Simulation summary

V_O complex with 2 N replacing 2 neighboring O, near the a-Al2O3/a-In3GaZn2O8 interface, 0.4 Å into the amorphous In3GaZn2O8 from interface 1 by r²SCAN (remark: one site in one model; one charge is only metastable; the glass itself may hold the carrier; includes a wider rearrangement of the stack; the same calculation in HSE06 missed its lab check) → +1/0 CTL referenced to the VBM of amorphous In3GaZn2O8 1.21 eV
near-interface oxygen vacancy in a-HfO2/a-In3GaZn2O8, 1.7 Å into the amorphous In3GaZn2O8 from interface 1, at a site bonded to 1 Ga + 2 In + 1 Zn by TASK (remark: one site in one model; a nearby site is lower; a lower state of another sort isn't counted; a lower structure may be missing; the same calculation in HSE06 missed its lab check) → +2/0 CTL referenced to the VBM of amorphous In3GaZn2O8 1.06 eV